r2SCAN gives Al2Os2NdB [P4/mmm] a density of states within about 0.2 eV of the Fermi energy of 0.990 states/eV per atom, a spin polarisation near the Fermi level of 65.44 % and a highest spin moment of any atom of 3.013 μ_B.
SOGGA gives Ga2Fe2YC [P4/mmm] (+3% biaxial strain parallel to (001)) a density of states within about 0.2 eV of the Fermi energy of 0.837 states/eV per atom, an energy relative to the unstrained structure of 28.68 meV per atom and a mean in-plane stress (negative in compression) of 10.83 GPa.
HSE12s predicts that C2SiGe3 [Cm] has a density of states within about 0.2 eV of the Fermi energy of 0.127 states/eV per atom.
r2SCAN predicts that Al2Pd [Fm-3m] has a density of states within about 0.2 eV of the Fermi energy of 0.367 states/eV per atom and a mean Fermi speed of 11.09 10⁵ m/s.
vdW-DF gives ZnNiAgLa [R3m] a density of states within about 0.2 eV of the Fermi energy of 0.643 states/eV per atom and a mean Fermi speed of 4.470 10⁵ m/s.
HSE06 predicts that InZnSr4 [P4/mmm] has a density of states within about 0.2 eV of the Fermi energy of 0.691 states/eV per atom.
HSE06 predicts that WNb2TiN4 [Pmm2] has a density of states within about 0.2 eV of the Fermi energy of 0.109 states/eV per atom.
HSE06 predicts that ZrNi2Ge2 [I4/mmm] has a density of states within about 0.2 eV of the Fermi energy of 0.379 states/eV per atom.